Computed values

non-crystalline In–Ga–Zn oxide with [In]:[Ga]:[Zn] = 2:3:1, O atom (neighbours Ga at 1.88 Å (which has 5 O), Zn at 1.97 Å (4 O), Zn at 2.01 Å (4 O), Ga at 2.06 Å (5 O)), defect-free, quenched sample 5, 1 eV broadening, energy scale calibrated to ZnO's measured peak | r²SCAN with a full core hole (remark: not checked against measurements; a learned potential made the glass) | cross section at the 1st of 4 maxima in the O K-edge NEXAFS spectrum: 1.36 Mb | σ_peak (O K-edge, 2nd of 4 peaks): 0.90 Mb | peak absorption cross section σ_peak at the oxygen K edge (3rd peak out of 4): 0.64 Mb | O K-edge absorption cross section at the 4th of 4 peaks: 0.46 Mb
non-crystalline In–Ga–Zn oxide with [In]:[Ga]:[Zn] = 1:3:6, O atom (neighbours Ga at 1.84 Å (which has 4 O), Zn at 1.95 Å (4 O), Zn at 1.97 Å (5 O), Zn at 2.35 Å (5 O)), defect-free, quenched sample 5, 1 eV broadening, energy scale calibrated to ZnO's measured peak | r²SCAN with half a core hole (remark: not checked against measurements; a learned potential made the glass) | cross section at the 1st of 3 maxima in the O K-edge NEXAFS spectrum: 1.48 Mb | σ_peak (O K-edge, 2nd of 3 peaks): 0.60 Mb | peak absorption cross section σ_peak at the oxygen K edge (3rd peak out of 3): 0.42 Mb
amorphous ternary oxide containing gallium and zinc in a mole ratio of 1 to 5, O atom (neighbours Zn at 1.91 Å (which has 4 O), Zn at 1.93 Å (4 O), Zn at 1.95 Å (4 O)), defect-free, quenched sample 7, 1 eV broadening, energy scale calibrated to ZnO's measured peak | r²SCAN with a full core hole (remark: not checked against measurements; a learned potential made the glass) | cross section at the 1st of 5 maxima in the O K-edge NEXAFS spectrum: 0.79 Mb | σ_peak (O K-edge, 2nd of 5 peaks): 0.74 Mb | peak absorption cross section σ_peak at the oxygen K edge (3rd peak out of 5): 0.88 Mb | O K-edge absorption cross section at the 4th of 5 peaks: 0.72 Mb | O K-edge absorption cross section at the 5th of 5 peaks: 0.36 Mb
amorphous ternary oxide containing indium and zinc in a mole ratio of 5 to 1, O atom (neighbours In at 2.22 Å (which has 6 O), In at 2.22 Å (5 O), In at 2.25 Å (6 O), In at 2.29 Å (5 O); 2.43 Å from the defect) at an O vacancy (charge +2; the missing O was bonded to 3 In; nearest metals In at 2.3 Å, In at 2.4 Å, In at 2.4 Å, In at 3.2 Å and In at 3.5 Å), 1 eV broadening, energy scale calibrated to ZnO's measured peak | LAK with a full core hole on r²SCAN geometries (remark: not checked against measurements; a learned potential made the glass) | cross section at the 1st of 3 maxima in the O K-edge NEXAFS spectrum: 1.22 Mb | σ_peak (O K-edge, 2nd of 3 peaks): 0.57 Mb | peak absorption cross section σ_peak at the oxygen K edge (3rd peak out of 3): 0.62 Mb
amorphous ternary oxide containing gallium and zinc in a mole ratio of 2 to 1, O atom (neighbours Ga at 1.84 Å (which has 4 O), Ga at 1.86 Å (4 O), Zn at 1.91 Å (4 O)), defect-free, quenched sample 1, 1 eV broadening, energy scale calibrated to ZnO's measured peak | r²SCAN with half a core hole (remark: not checked against measurements; a learned potential made the glass) | σ_peak of the O K-edge absorption (single peak): 1.59 Mb
amorphous Ga-Zn oxide (Ga:Zn = 1:1), O atom (neighbours Ga at 1.85 Å (which has 4 O), Zn at 1.93 Å (4 O), Zn at 2.09 Å (3 O), Zn at 2.13 Å (3 O); 3.22 Å from the defect) at an O vacancy (charge 0; the missing O was bonded to 1 Ga and 3 Zn; nearest metals Zn at 1.5 Å, Zn at 1.6 Å, Zn at 1.9 Å, Ga at 1.9 Å and Zn at 3.7 Å), 1 eV broadening, energy scale calibrated to ZnO's measured peak | r²SCAN with a full core hole (remark: not checked against measurements; a learned potential made the glass) | cross section at the 1st of 3 maxima in the O K-edge NEXAFS spectrum: 0.91 Mb | σ_peak (O K-edge, 2nd of 3 peaks): 1.15 Mb | peak absorption cross section σ_peak at the oxygen K edge (3rd peak out of 3): 0.54 Mb
non-crystalline In–Ga–Zn oxide with [In]:[Ga]:[Zn] = 3:1:1, O atom (neighbours Ga at 1.87 Å (which has 5 O), In at 2.03 Å (5 O), In at 2.03 Å (6 O)), defect-free, quenched sample 7, 1 eV broadening, energy scale calibrated to ZnO's measured peak | r²SCAN with half a core hole (remark: not checked against measurements; a learned potential made the glass) | cross section at the 1st of 4 maxima in the O K-edge NEXAFS spectrum: 0.86 Mb | σ_peak (O K-edge, 2nd of 4 peaks): 0.65 Mb | peak absorption cross section σ_peak at the oxygen K edge (3rd peak out of 4): 1.12 Mb | O K-edge absorption cross section at the 4th of 4 peaks: 0.46 Mb
amorphous InGaZnO4 (cooled at 3 K/ps), O atom (neighbours Ga at 1.77 Å (which has 3 O), Zn at 1.96 Å (4 O), In at 2.19 Å (5 O); 3.48 Å from the defect) at an O vacancy (charge +2; the missing O was bonded to 1 Ga and 2 Zn; nearest metals Zn at 2.2 Å, Ga at 2.7 Å, Zn at 2.8 Å, Zn at 3.0 Å and Ga at 3.5 Å), 1 eV broadening, energy scale calibrated to ZnO's measured peak | LAK with a full core hole on r²SCAN geometries (remark: not checked against measurements; a learned potential made the glass; includes a lasting rearrangement of the glass) | cross section at the 1st of 5 maxima in the O K-edge NEXAFS spectrum: 1.03 Mb | σ_peak (O K-edge, 2nd of 5 peaks): 0.64 Mb | peak absorption cross section σ_peak at the oxygen K edge (3rd peak out of 5): 0.71 Mb | O K-edge absorption cross section at the 4th of 5 peaks: 0.74 Mb | O K-edge absorption cross section at the 5th of 5 peaks: 0.44 Mb